{"formula": "In₆AsP₂Sb₃ (101̄0)", "sg": "P31m", "case": "20.1 Å film", "xc": "MACE-MPA-0 (machine-learned potential)", "surface energy [J/m2]": 0.33}
{"formula": "manganese sulfide (MnS)", "sg": "Fm3̄m", "case": "(110) surface, 6.8 Å film", "xc": "PBEsol", "net magnetic moment [μB/atom]": 1.76}
{"formula": "potassium molybdenum silver carbide (KMo₂AgC₂)", "sg": "P6̄m2", "case": "neutral C vacancy, 24-atom cell", "xc": "PBE", "mean outward shift of the defect site's first shell of neighbours [Å]": 0.128, "largest shift of a host atom [Å]": 0.129}
{"formula": "Ga₃PBi₂", "sg": "Imm2", "xc": "r2SCAN+SOC", "computed band gap [eV]": 0.00}
{"formula": "GeCr₂SiTe₆", "sg": "R3", "case": "sheet, 2 layers", "xc": "vdW-DF", "computed band gap [eV]": 0.57}
{"formula": "Hf-Pd-Al compound HfPdAl", "sg": "F4̄3m", "case": "(110) surface, 4.3 Å film", "xc": "PBEsol", "work function [eV]": 4.01}
{"formula": "Ag-Cd compound Ag₂Cd", "sg": "Immm", "case": "(001) surface, 13.5 Å film", "xc": "SevenNet-l3i5 (machine-learned potential)", "surface energy [J/m2]": 0.83}
{"formula": "indium aluminum oxide (InAlO₃)", "sg": "P6₃/mmc", "case": "(101̄0) surface, 11.3 Å film", "xc": "PBEsol", "mean distance to the nearest neighbour [Å]": 1.912, "distance between the film's outermost nuclei [Å]": 10.53, "shortest distance between two atoms [Å]": 1.751}
{"formula": "CdHgSTe", "sg": "R3m", "case": "Ag substitutional on Cd, 1 in 7", "xc": "r2SCAN", "remark": "doubtful", "net spin moment of the cell [μB]": 0.007, "largest spin moment on one atom [μB]": 0.001}
{"formula": "SbAs₃Ta₄O₁₆", "sg": "P2", "xc": "PBE", "mean distance from As to its 2 nearest neighbours [Å]": 1.838, "mean distance from Sb to its 2 nearest neighbours [Å]": 2.065}
{"formula": "ordered Zr₀.₂₅Ti₀.₇₅Si₂", "sg": "C222", "xc": "PBEsol", "lattice constant a [Å]": 4.840, "lattice constant b [Å]": 8.625, "lattice constant c [Å]": 8.307}
{"formula": "yttrium niobate (YNbO₄)", "sg": "P2/c", "xc": "PBE", "hole mass (harmonic mean over directions) [m_e]": 1.744}
{"formula": "calcite-type indium borate", "sg": "R3̄c", "xc": "PBE", "computed widest gap near the Fermi level [eV]": 2.631, "computed gap between filled and empty levels [eV]": 2.631, "lab value": "band gap 5.3 eV (calcite type, powder)"}
{"formula": "ordered KCl₀.₆Br₀.₄", "sg": "C2/m", "xc": "HSE06@PBE", "computed widest gap near the Fermi level [eV]": 5.670, "computed gap between filled and empty levels [eV]": 5.670}
{"formula": "2H-gallium(II) sulfide", "case": "neutral antisite Ga on the S sublattice, under +0.8% of biaxial strain in the (0001) plane, 32-atom cell, Ga-rich", "xc": "PET-OMat-S+D3(BJ) (machine-learned potential)", "formation energy [eV]": 2.12}
{"formula": "cubic CsO₄Cl (001)", "case": "4.0 Å film", "xc": "MACE-MPA-0 (machine-learned potential)", "surface energy [J/m2]": 0.15}
{"formula": "InGaPSb", "sg": "R3m", "xc": "r2SCAN+D3(BJ)", "density of states within about 0.4 eV of the Fermi level [states/eV per atom]": 0.119}
{"formula": "iridium nickel silicide (IrNiSi₂)", "sg": "Pmc2₁", "case": "(010) surface, 6.0 Å film", "xc": "LDA", "remark": "doubtful: it includes the strain energy of another functional's geometry", "surface energy [J/m2]": 3.30}
{"formula": "rock-salt lithium chloride (001)", "case": "5.1 Å film", "xc": "PBEsol", "computed smallest direct gap [eV]": 5.947, "lab value": "bulk LiCl (Fm-3m): band gap 9.33 eV"}
{"formula": "anticotunnite sodium sulfide (001)", "case": "4.2 Å film", "xc": "MACE-MPA-0+D3(BJ) (machine-learned potential)", "surface energy [J/m2]": 0.57}
{"formula": "rock-salt CsCl", "sg": "Fm-3m", "case": "Rb substituting for Cs, 1 in 16", "xc": "LDA", "substitution energy [eV]": 0.18}
{"formula": "zirconium tantalum carbide (ZrTa₂C₃)", "sg": "P3̄m1", "xc": "LDA", "density of states within about 0.4 eV of the Fermi level [states/eV per atom]": 0.295}
{"formula": "ordered In₀.₅Ga₀.₅Se", "sg": "P6̄m2", "case": "neutral Se vacancy (next to 3 In), 32-atom cell, from the pure elements", "xc": "LDA", "remark": "doubtful: it includes the strain energy of another functional's geometry", "formation energy [eV]": 2.20}
{"formula": "ordered PbS₀.₈Te₀.₂ (110)", "sg": "I4/m", "case": "6.7 Å film", "xc": "PBEsol", "surface energy [J/m2]": 0.37}
{"formula": "WMoS₂Se₂", "sg": "Cm", "case": "sheet, 1 layer", "xc": "LDA", "hole mass (harmonic mean over directions) [m_e]": 0.476}
{"formula": "tungsten aluminum nitride (WAlN₂)", "sg": "P3m1", "case": "(112̄0) surface, 7.5 Å film", "xc": "PBE", "mean distance to the nearest neighbour [Å]": 1.893, "distance between the film's outermost nuclei [Å]": 6.185, "shortest distance between two atoms [Å]": 1.827}
{"formula": "stibnite (antimony trisulfide)", "case": "sheet, 3 layers", "xc": "HSE06@PBE", "computed band gap [eV]": 1.88, "lab value": "bulk Sb2S3 (Pnma): band gap 1.7 eV (0 K)"}
{"formula": "Si₂CGe (112̄0)", "sg": "R3m", "case": "5.1 Å film", "xc": "PBEsol", "density of states within about 0.2 eV of the Fermi level [states/eV per atom]": 0.327}
{"formula": "LiNbO2", "sg": "P63/mmc", "xc": "PBE", "remark": "doubtful: it includes the strain energy of another functional's geometry", "formation energy [eV/atom]": -2.47}
{"formula": "HfZr₂CN₂", "sg": "P3̄m1", "case": "B substitutional on C, 1 in 4", "xc": "MACE-MPA-0 (machine-learned potential)", "substitution energy [eV]": 0.86}
{"formula": "Mg₃H₂Cl₄ (100)", "sg": "I4/mmm", "case": "3.6 Å film", "xc": "PBEsol", "electron affinity [eV]": 3.11}
{"formula": "aluminum scandium nitride (AlSc₂N₃)", "sg": "I4/mmm", "case": "(001) surface, 13.1 Å film", "xc": "r2SCAN+rVV10", "ionization energy [eV]": 3.20}